| compound | space group | case | functional | remark | result |
|---|---|---|---|---|---|
| thortveitite-type Sc2Si2O7 | - | Mn replacing Si (MnSi), 1 out of 6 | WC | doubtful | theoretical widest DOS gap near the Fermi level E_F 0.763 eV |
| MnCu2Zn6 | C2/m | - | GGA-PBEsol | not the ground state | min. optical phonon freq. at Γ (imag. as negative) 111.2 cm⁻¹ |
| (11-20) ZrCrAlC surface | P-6m2 | 7.7 Å thick | BEEF-vdW | doubtful | net magnetic moment μ 0.22 μB per atom |
| Cd6STe5 | P3m1 | P replacing Te (PTe) (site 1 of 5), 1 out of 15 | HSE | - | theoretical gap between the highest occupied and lowest unoccupied levels 0.000 eV |